Simulation summary

Compound; Space group; Functional; net magnetization [Bohr magnetons per atom]
Sr3CaAu; Cm; DFT-r2SCAN; 0.0
Ti2Cu2Zn; I4/mmm, tetragonal; DFT-r2SCAN; 0.0